Computed values

Si7C4Ge3 (P1, No. 1), substitutional P impurity at the C site (P_C) (site 1 of 4), 1 in 8 / DFT-PBEsol / near-Fermi-level density of states (DOS, window half-width ≈ 0.4 eV) 0.190 states/eV per atom
Cu-Ni-In-Sn compound Cu4Ni2InSn (Imma, No. 74) / hybrid DFT (HSE06) / volume per atom 14 A^3/atom
ScPd5In4 (P4/mmm), neutral O interstitial, 40-atom cell, from the pure elements / DFT (r2SCAN) / energy of formation -3.7 eV
AgPb2ClBr4 (C2/m, No. 12) / DFT-PBEsol (remark: without LO-TO splitting) / highest phonon wavenumber at q = 0 (without LO–TO splitting) 164 cm^-1
CaNiRuGe2 (calcium nickel ruthenium germanide) (I-4m2, No. 119), (100) surface, 8.0 Å film / DFT (r2SCAN) / surface energy 1.6 J/m^2
SiSSe (P-1, No. 2), substitutional O impurity at the S site (O_S), 1 in 12 / SevenNet-l3i5+D3(BJ) (machine-learned potential) / substitution energy -2.3 eV
AgNiPtO4 (silver nickel platinum oxide) (Imma, No. 74), neutral Ag vacancy (V_Ag), 28-atom cell, from the pure elements / hybrid DFT (HSE06) (remark: doubtful: it includes the strain energy of another functional's geometry) / energy of formation 1.7 eV
Nb3W4Mo4, (100) film, about 14 Å thick (on the ordered crystal's own axes) / hybrid DFT (HSE06) / workfunction 4.4 eV
Cu-Zn-Al compound Cu2ZnAl2 (Pmmn, No. 59) / DFT (r2SCAN) / volume per atom 14 A^3/atom
BaIrAlO6 (P312), (11-20) surface, 7.6 Å film / DFT-PBEsol / surface energy 0.8 J/m^2
Co-Ga-Sn compound Co2GaSn3 (Fmm2, No. 42) / PET-OMat-S (machine-learned potential) (remark: doubtful: the cell and its end members may not have kept one structure) / ΔE_mix vs. I4/mcm CoSn2 and I4/mcm CoGa2 35.68 meV/atom
Mg-Au-Ga compound MgAu8Ga2 (C2/m, No. 12) / DFT-PBEsol / E_form -0.2 eV/atom
hexagonal close-packed aluminum, substitutional Co (Co_Al), 1 in 36 / optB88-vdW (remark: doubtful) / near-Fermi-level density of states (DOS, window half-width ≈ 0.4 eV) 0.399 states/eV per atom
RaSnF6 (R-3) / DFT-PBEsol / stiffness matrix element C33 96.89 GPa / stiffness matrix element C44 14.70 GPa / polycrystalline longitudinal elastic wave velocity v_l 3.167 km/s / transverse sound velocity v_t of the polycrystalline aggregate 1.883 km/s / elastic-constant Debye temperature T_D 249.2 K
YbLu3O4Cl4 (Pm, No. 6) / HSE06+D3(BJ) (remark: 4f levels left out) / theoretical E_g 6.1 eV
Ba2MgAu4Si3 (P-4m2), As substituting for Si (4-fold site), 1 in 12 / DFT-PBEsol / substitution energy -0.4 eV
NiTa2O6 (P42/mnm), Ca substituting for Ta, 1 in 8 / r2SCAN+rVV10 / total magnetization of the cell 5 μB / largest local magnetic moment (spin contribution) 1.380 μB
IrGaGe2 (iridium gallium germanide) (Cmcm, No. 63), (110) surface, 10.7 Å film / DFT (r2SCAN) / workfunction 4.5 eV
HfSe3 (hafnium triselenide) (P2_1/m, No. 11), substitutional Cu impurity at the Se site (Cu_Se) (site 1 of 3), 1 in 24 / r2SCAN+D3(BJ) / a-axis length 5.272 Å / b-axis length 3.726 Å / c 9.464 Å / average distance from the dopant site to its nearest neighbor 2.400 Å / change in cell volume per atom -2.533 %
CaAl2Se4 (calcium aluminum selenide) (I422, No. 97) / DFT (r2SCAN) (remark: doubtful) / orientationally averaged effective hole mass (harmonic average) 1.005 m_e
Hf2Ge (hafnium germanide) (I4/mcm, No. 140), substitutional Pd impurity at the Hf site (Pd_Hf), 1 in 16 / DFT (r2SCAN) / near-Fermi-level density of states (DOS, window half-width ≈ 0.4 eV) 0.516 states/eV per atom
reidite (zirconium silicate), substitutional Br impurity at the O site (Br_O), 1 in 16 / r2SCAN+rVV10 / substitution energy 7.8 eV
V2Nb2C3Si (P3m1, No. 156) / r2SCAN+SOC / E_form -0.6 eV/atom
Ag3Cu, (0001) film, about 9 Å thick, with Zn for the outermost Ag / DFT-PBEsol / workfunction 4.6 eV